Calculated properties

compound	space group	system	theory	remark	result
IrAl	Pm-3m	Ni on Ir's site	PBEsol	not checked against measurements; it's magnetic in only some functionals	formation energy relative to that of Ni's most stable site (extreme Ir-rich limit, where a native defect costs no energy) 0.11 eV; formation energy relative to that of Ni's most stable site (extreme Al-rich limit, where a native defect costs no energy) 0.00 eV; formation energy relative to that of Ni's most stable site (chemical potentials midway between their two extremes) 0.00 eV
vitreous GeS2	-	reaction Ge-S + H2O → Ge-OH + H-S of one molecule with one Ge-S bond, TS structure for a 2.26 Å scissile bond chosen as representative, where the attacked germanium has 4 S ligands and the leaving sulfur binds 2 Ge at 82° to the bond	r²SCAN+rVV10	a learned potential made the glass	imaginary wavenumber with the rest of the glass held still 124 cm-1; distance from the attacked Ge to the leaving S 2.93 Å; distance from the attacked Ge to the molecule's O 1.97 Å; distance from the molecule's O to the transferred H 1.00 Å; distance from the leaving S to the transferred H 2.06 Å
gaseous Te(iPr)Cl	-	name: chloro(isopropyl)tellurium	ωB97M-V without VV10//ωB97X-D3(BJ)	not checked against measurements	mean static electronic polarizability 13.9 Å³
OH-covered Cu2O(100) (5.6 bridging OH per nm²), a model for native Cu oxide	-	reaction [C2H5O]* + MoCl5 → Cl* + [C2H5O]MoCl4 at a full inhibitor layer of ethanol (bound by EtOH + OH* → C2H5O* + H2O; 5.6 per nm²), lateral cell area: 1.43 nm²	HSE06-D3(BJ)//r²SCAN+rVV10	not checked against measurements; other bonds change too	reaction energy (from the separated reactants to the adsorbed products) -1.34 eV; reaction energy (from the separated reactants to the separated products) -1.05 eV